Computed values

1. Sr3Al2O6 (space group I4/mmm): r²SCAN electron DOS mass 0.69 m_0, valence-band DOS effective mass 2.19 m_0, minimum CB to CB+1 separation ΔE_min around the CBM 1.66 eV, lightest principal electron mass 0.55 m_0, heaviest principal electron mass 1.29 m_0, magnitude of the exchange splitting of the conduction band edge 0.00 eV
2. tetragonal Sm2O2Te (space group No. 139): HSE06+D3 (remark: 4f levels left out) calculated energy band gap 2.1 eV
3. hexagonal BaAu3Bi3 (space group No. 176), neutral vacancy on the Bi sublattice, Bi-rich: r²SCAN formation energy E_f 0.9 eV
4. orthorhombic Y11Pd4Cd9 (space group No. 65): r²SCAN bulk modulus 67 GPa
5. Y2SnSb (space group Cmcm), (111) surface: r²SCAN+rVV10 surface energy σ 0.8 J/m²
6. Pd4PbSb3 (space group Imm2), (101) surface: RPBE ΔE_ads(OH) at the RPBE level 0.38 eV, ΔE_ads(OOH) at the RPBE level 3.76 eV, ΔE_OH* − ΔE_OOH* calculated with RPBE -3.378 eV
7. YIn(AsO4)2 (space group I-4m2): r²SCAN (on a learned potential's structures, which DFT didn't relax again where its forces were small, with any size correction from that potential's own relaxations) hydrogen interstitial migration energy for three-dimensional diffusion 0.633 eV
8. Ta5Ga3 (space group I4/mcm), (411) surface: r²SCAN workfunction 4.3 eV
9. Sc2AuZn (space group P4/mmm): r²SCAN mean atomic volume 19 Å^3/atom
10. monoclinic Er3CuGe3 (20-1) surface (space group No. 12): r²SCAN (remark: on (20−1), next to Er) E_a(CH4* dissociation, r2SCAN) 1.25 eV, r²SCAN barrier height E_b for dissociative chemisorption of gaseous CH4 1.038 eV, r2SCAN energy of CH4 fragments coadsorbed on neighboring sites -0.02 eV, TS energy for CH4 bond scission calculated with the r2SCAN meta-GGA 1.04 eV
11. orthorhombic La2ZrO5 (110) surface (space group No. 62): r²SCAN surface energy σ 0.9 J/m²
12. orthorhombic ErIrP (112) surface (space group No. 62): r²SCAN surface energy σ 1.4 J/m²
13. monoclinic Fe3NiAs4 (101) surface (space group No. 6): r²SCAN+rVV10 surface energy σ 1.2 J/m²
14. monoclinic CsSbCl4 (space group No. 13): vdW-DF3-opt2 density ρ 3.31 g/cm3, formation energy ΔE_cp relative to the most competing phases 45 meV atom⁻¹
15. Pt2CdSb (space group Pbcm), (110) surface: r²SCAN+rVV10 surface energy σ 1.2 J/m²
16. Ca3InSn3 (space group Imm2): r²SCAN+rVV10 ΔE_f -0.6 eV atom⁻¹
17. orthorhombic Cs2NaGaP2 (space group No. 72), neutral vacancy on the Ga sublattice: r²SCAN M_tot(with vacancy) − M_tot(pristine) 1 μ_B
18. trigonal Bi2Ge2Se5 (space group No. 164): HSE06 calculated minimum direct band gap 0.79 eV
19. orthorhombic CaMgZn (space group No. 38): r²SCAN ΔE_f -0.2 eV atom⁻¹
20. orthorhombic Hf4CN (space group No. 74): r²SCAN surface energy γ of the lowest-energy face in its most stable termination 1.85 J/m², work function of the most stable termination of the lowest-energy surface 3.67 eV
21. tetragonal MgZr3N4 (space group No. 139), dilute Sr dopant: r²SCAN ΔH_sol(Sr on Mg site) 0.23 eV, ΔH_sol(Sr on Mg site) at saturation 1.60 eV, Sr_Mg defect relaxation volume ΔV_rel 10.8 Å³
22. orthorhombic Sc2Ni2In (space group No. 65): r²SCAN density ρ 6.16 g/cm3, formation energy ΔE_cp relative to the most competing phases 6 meV atom⁻¹, E_coh 4.49 eV atom⁻¹, density of states at the Fermi level 0.58 per eV per atom
23. monoclinic Mn3CoB4 (space group No. 6): r²SCAN elongation of the equilibrium crystal habit 1.06, flatness of the Wulff construction 1.09, surface area fraction of the dominant form on the equilibrium crystal shape 36 %, Wulff-averaged surface energy 2.36 J/m², 5 nm particle formation energy -0.227 eV atom⁻¹, sphericity (Wulff construction) 0.92
24. tetragonal Hf3Co2Au3 (space group No. 123): r²SCAN ΔE_f -0.4 eV atom⁻¹